Crystal; Space group; Case; Theory; Remark; Result
Aurivillius-phase strontium bismuth tantalum oxide; Cmc21; Ru atom occupying a Bi lattice site; HSE06; "less sure for a partly filled d or f shell; the host's gap is unsure"; "transition level ε(+4/+3) measured from the VBM 0.79 eV; transition level ε(+4/+3) measured down from the CBM 2.96 eV; transition level ε(+3/+2) measured from the VBM 1.39 eV; transition level ε(+3/+2) measured down from the CBM 2.37 eV; transition level ε(+2/+1) measured from the VBM 1.72 eV; transition level ε(+2/+1) measured down from the CBM 2.04 eV"
ordered Hf0.5Zr0.5O2; P21; interstitial K, ordered phase of the alloy; r2SCAN; this charge state isn't settled; "Bader charge on K for defect charge state q = -1 0.70 e; Bader charge on K for defect charge state q = -4 0.67 e; Bader charge on K for defect charge state q = -5 0.67 e"
Pt(111)-(2×2)-O (θ = 1/4, fcc sites); -; Cl atom (bonded to Pt of the surface) of reacted SiMe3Cl (split into C3H9Si (on O) and Cl (on Pt)), 0.94 nm⁻² coverage; r2SCAN ΔSCF on r2SCAN+rVV10 geometries; "not checked against measurements; other products may be lower"; "core-level Cl 2p3/2 binding-energy shift (relative to Cl bonded to Si in gaseous SiMe3Cl, after adding the adsorbate-free surface's work function) -2.67 eV; initial-state part of the Cl 2p3/2 shift (relative to Cl bonded to Si in gaseous SiMe3Cl, after adding the adsorbate-free surface's work function) 0.62 eV; final-state (screening) part of the Cl 2p3/2 shift (relative to Cl bonded to Si in gaseous SiMe3Cl, after adding the adsorbate-free surface's work function) -3.29 eV"
a-Ga-Zn-O (cation ratio Ga:Zn = 2:1); -; O atom (neighbours Ga at 1.99 Å (which has 5 O), Zn at 1.99 Å (4 O), Ga at 2.02 Å (5 O), Zn at 2.13 Å (4 O)), defect-free, melt-quenched sample 4, broadened by 1 eV, energy scale aligned to the experimental peak of ZnO; r2SCAN with half a core hole; "not checked against measurements; a learned potential made the glass"; "peak absorption cross section at the oxygen K edge (1st peak out of 2) 1.57 Mb; O K-edge XAS intensity at the top of peak 2 of 2 (as a cross section) 0.67 Mb"